Simulation summary

At the r2SCAN+rVV10 level, the reaction Sr-O + H2O → Sr-OH + H-O of one molecule with one Sr-O bond in vitreous SrTiO3 (at one 2.59 Å bond picked as typical, with the attacked Sr bonded to 7 O, and the leaving O to 1 Ti and 3 Sr at angles of 106°, 110° and 118° to the bond, with the molecule beside it, before it reacts) (remark: a learned potential made the glass; other bonds change too) shows a distance of the departing oxygen atom from the attacked strontium atom of 2.57 Å, a Sr–O_mol distance at the attacked Sr of 2.95 Å, a d(O_molecule–H_transferred) of 0.99 Å and a distance between the leaving-group oxygen and the transferring hydrogen of 4.37 Å.